DFT results

r²SCAN+D3(BJ) predicts that substitutional Bi on the Te site (Bi_{Te}) (next to 1 Cd and 3 Hg) in rhombohedral ordered Cd0.75Hg0.25S0.5Te0.5 (R3m) (on 1 of 8 sublattice sites) (remark: doubtful: the moment doesn't fit the electron count, so bands are partly filled on this k-mesh) has a net spin moment of the cell of 0.630 μB and a largest spin moment on one atom of 0.151 μB.

DFT-LDA predicts that substitutional Hf on the vanadium site (Hf_{V}) in L12 Co3V (on 1 of 8 sublattice sites) has a density of states within about 0.4 eV of the Fermi level of 1.106 states/eV per atom.

DFT-LDA predicts that the (100) facet of tetragonal Ni-Au-In compound Ni2AuIn (I-4m2) (3.8 Å slab) has a work function of 4.5 eV.

GGA-PBEsol gives a neutral Ba vacancy defect (v_{Ba}) (6-fold site) in hexagonal Ba-Mg-Ag compound Ba4MgAg2 (P63/mmc) (relative to the pure elements, supercell of 42 atoms) a formation energy of 0.6 eV.

DFT-LDA predicts that As substituting for Si (site 4 of 4) in SnGe5Si2 (P3m1) (1 in 12) (remark: doubtful: it includes the strain energy of another functional's geometry) has a substitution energy of 0.4 eV.

PET-OMAD-S (machine-learned potential) predicts that substitutional Ti on the Au site (Ti_{Au}) in blue gold (In2Au) (on 1 of 8 sublattice sites) has a substitution energy of 1.7 eV.

GGA-PBEsol gives the (001) facet of monoclinic cadmium diarsenide (P21/c) (12.3 Å slab) a surface energy of 0.5 J/m².

HSE predicts that W4Cr5 (I4/mmm) (remark: doubtful: it includes the strain energy of another functional's geometry) has a formation energy of 0.7 eV per atom.

DFT-LDA gives the (001) surface of Au4Si (C2221) (3.9 Å film) (remark: doubtful) a work function of 5.0 eV.

HSEsol predicts that the (010) surface of Au3GeSb (P-1) (12.4 Å film) has a work function of 4.8 eV.

r²SCAN predicts that a neutral Pb vacancy defect (v_{Pb}) (next to 3 Se and 3 Te) in rhombohedral ordered PbS0.25Se0.25Te0.5 (R-3m) (cell size N_atoms = 32) has a mean outward shift of the defect site's first shell of neighbours of 0.035 Å and a largest shift of a host atom of 0.262 Å.

GGA-PBEsol gives the (11-20) facet of rhombohedral yttrium manganese silicide (YMn2Si) (R3m) (5.8 Å slab) (remark: doubtful) a density of states within about 0.2 eV of the Fermi level of 0.885 states/eV per atom, a spin polarisation near the Fermi level of 8.12 % and a largest spin moment on one atom of 1.989 μB.

rVV10 gives a sheet of Cr2Se2ClI (Pmm2) (2 layers) a cleavage energy of 0.4 J/m².

DFT-LDA gives the (10-11) surface of Ti (P6/mmm) (20.5 Å film) (remark: doubtful: it includes the strain energy of another functional's geometry) a surface energy of 2.3 J/m². In the lab, Ti (P63/mmc) shows a mean surface energy of 1.7 J/m².

RPA@PBEsol gives tetragonal hafnium vanadium nitride (HfVN2) (P4/mmm) (remark: doubtful: it includes the strain energy of another functional's geometry) an energy of mixing from HfN and VN in the Fm-3m structure of 26.45 meV/atom.

GLLB-SC gives substitutional I on the Cl site (I_{Cl}) (3-fold site) in monoclinic cesium beryllium chloride (CsBeCl3) (C2/m) (on 1 of 18 sublattice sites) a theoretical widest gap near the Fermi level of 8.800 eV and a theoretical gap between filled and empty levels of 8.800 eV.

r²SCAN gives Rh3Pd (I4/mmm) a density of states within about 0.4 eV of the Fermi level of 1.452 states/eV per atom.

HISS gives a 2D sheet of monoclinic ordered HfS1.5Se0.5 (P21/m) (2-layer) a theoretical smallest direct gap of 2.066 eV.

r²SCAN predicts that O substituting for N in MgHN (Ama2) (1 in 16) has a lattice constant a of 5.571 Å, a lattice constant b of 4.588 Å, a lattice constant c of 4.554 Å, a mean distance from the doped site to its nearest neighbour of 0.993 Å and a change in volume per atom of 1.543 %.

DFT-LDA predicts that Sn substituting for Ga in CaGaAlS4 (C2/c) (1 in 6) (remark: doubtful: the moment doesn't fit the electron count, so bands are partly filled on this k-mesh) has a net spin moment of the cell of 0.828 μB and a largest spin moment on one atom of 0.215 μB.

r²SCAN gives the (001) surface of Cu2ZrS3 (C2/m) (12.8 Å film) an ionization energy of 4.8 eV.

PET-OMat-S (machine-learned potential) gives hexagonal Ta-Nb-Ir-Al compound TaNbIrAl3 (P63mc) a bulk modulus of 167 GPa.

PBEsol+DMFT predicts that tetragonal CoAg2Ba2O2Se2 (I4/mmm) has a largest lasting moment of a d shell in the paramagnet of 2.887 μB and a largest instantaneous moment of a d shell of 2.916 μB.

HSE gives the (100) surface of Zr2ZnIn (I4/mmm) (6.5 Å film) a density of states within about 0.2 eV of the Fermi level of 0.703 states/eV per atom.

PET-OMat-S (machine-learned potential) gives Hg substituting for In in InGaP2 (R-3m) (1 in 8) a substitution energy of 0.8 eV.

r²SCAN predicts that a neutral Ga-on-Si antisite (Ga_{Si}) (3-fold site) in orthorhombic yttrium gallium silicide (Y3GaSi3) (Imm2) (cell size N_atoms = 35) has a density of states within about 0.4 eV of the Fermi level of 0.430 states/eV per atom.

PBEsol+SOC predicts that the (110) surface of NbMnCoGa (F-43m) (4.2 Å film) has a work function of 4.4 eV.

HSE12s predicts that substitutional S on the Br site (S_{Br}) in tetragonal KHBr2 (I4/mcm) (on 1 of 16 sublattice sites) has a theoretical widest gap near the Fermi level of 3.547 eV, a theoretical gap between filled and empty levels of 1.549 eV, a net spin moment of the cell of 1 μB and a largest spin moment on one atom of 0.175 μB.

WC predicts that substitutional Cu on the vanadium site (Cu_{V}) in L12 Rh3V (on 1 of 8 sublattice sites) has a density of states within about 0.4 eV of the Fermi level of 0.847 states/eV per atom.

r²SCAN+SOC predicts that the (100) surface of TiRhSi (Pnma) (9.3 Å film) has a theoretical band gap of 0.0 eV.

MACE-MPA-0 (machine-learned potential) predicts that B substituting for Ge in wurtzite-stannite Cu2ZnGeS4 (Pmn21) (1 in 4) has a substitution energy of 0.3 eV.

r²SCAN predicts that a neutral Al vacancy (site 1 of 6) in Ru4IrNiAl6 (P4mm) (48-atom cell) has a density of states within about 0.4 eV of the Fermi level of 0.577 states/eV per atom.